First-principles data

Task: estimate the PET-MAD-S 1.6 (machine-learned potential) result for B3GaP4 (P-43m, #215).
Answer: shear modulus (Hill average) 111.8 GPa, Young's modulus (Hill average) 265.2 GPa, highest zone-centre vibration of the computed cell 720.7 cm⁻¹, energy of mixing from BP and GaP in the F-43m structure 207.3 meV/atom, Poisson's ratio (Hill average) 0.186 and Vickers hardness (empirical estimate) 16.89 GPa

Task: estimate the r²SCAN result for CsN2 (I4/mmm, #139).
Answer: volume 25.8 Å³/atom